First-principles data

Ga$_2$AlB$_2$As$_5$ (11-20) surface (R3m, #160), slab thickness = 7.5 Å by GAM => ionization potential (IP) 4.97 eV
Al5P2AsSb2 (R3m), (11-20) surface, 6.1 Å film by PBEsol => surface energy γ 0.73 J m⁻²